Calculated properties

CaMg₃H₄N₄ (P2)
functional: r²SCAN
mean electron effective mass: 0.32 m_e